crystal & space group & case & method & result \\
\hline
ε-Ag$_3$Sn & Pmmn, No. 59 & (001) slab & r2SCAN meta-GGA & adsorption energy of whole CO2 in r2SCAN -0.12 eV \\
U$_2$Ir$_3$Ga & P6$_3$/mmc, No. 194 & - & r2SCAN meta-GGA & net magnetic moment 0.65 μB per atom \\
kotoite-type Mg$_3$(BO$_3$)$_2$ & - & - & r2SCAN+rVV10 & net magnetic moment 0.00 μB per atom \\
NiAs-type ScTe & P63/mmc & (20-21) surface & r2SCAN meta-GGA & surface energy 0.74 J/m² \\
Nb$_3$Al$_2$C & P4$_1$32, No. 213 & - & DFT (PBEsol) & shear modulus 122 GPa; Young's modulus 304 GPa \\
YGa$_3$S$_6$ & R$\bar{3}$, No. 148 & - & r2SCAN meta-GGA & shear modulus 34 GPa; Young's modulus 88 GPa \\
Na$_4$MgGe$_2$Se$_6$ & C2, No. 5 & - & r2SCAN meta-GGA & formation energy -1.05 eV per atom \\
Cu2HgGeTeS3 & Cm & - & HSE06 hybrid DFT & theoretical band gap 0.85 eV \\
BaSrNi & P2$_1$/m, No. 11 & - & r2SCAN+rVV10 & density 3.88 g/cm³; energy above competing phases 62 meV/atom; cohesive energy 2.99 eV/atom; states at Fermi level 0.54 per eV per atom \\
Pt2Mo-type MoNi$_2$ & - & (001) slab, spin-unpolarized & r2SCAN meta-GGA & surface energy 2.86 J/m² \\
Hf$_3$Zn$_{11}$ & Cmmm, No. 65 & (010) slab, slab: large & r2SCAN meta-GGA & adsorption energy of H by r2SCAN 0.00 eV; adsorption energy of N by r2SCAN -1.02 eV; adsorption energy of H less that of N by r2SCAN 1.02 eV \\
BaAg$_5$In & I$\bar{4}$m2, No. 119 & - & r2SCAN meta-GGA & shear modulus 20 GPa; Young's modulus 54 GPa \\
Cu3TaSe3S & R3m & - & r2SCAN meta-GGA & volume 22.2 Å³ per atom \\
V3Zn3N & Fd-3m & neutral N vacancy, N-rich & r2SCAN meta-GGA & formation energy 3.97 eV \\
UPt & Cmcm, No. 63 & - & r2SCAN meta-GGA & density 15.70 g/cm³; energy above competing phases -78 meV/atom; cohesive energy 6.42 eV/atom; states at Fermi level 1.18 per eV per atom \\
Nb$_{21}$S$_8$ & I4/m, No. 87 & (110) slab & r2SCAN+rVV10 & surface energy 1.97 J/m² \\